Compound; Space group; Theory; Powder's static d [pm/V]; Largest static d for like polarisations [pm/V]
LiF; P-6m2; r2SCAN, static, by perturbation theory; 0.00; 0.00